DFT results

| formula | symmetry | system | functional | surface energy σ [J m⁻²] |
|---|---|---|---|---|
| Sc2HfGe7Te12 | C2/m | (11-1) surface | r2SCAN+rVV10 | 0.44 |
| Ba3Ca2Ge3 (023) | Cmcm | - | r2SCAN | 0.52 |
| SmPd2Pb (331) | Fm-3m | - | r2SCAN | 1.06 |
| ZrP2 | Pnma | (111) surface | r2SCAN | 1.20 |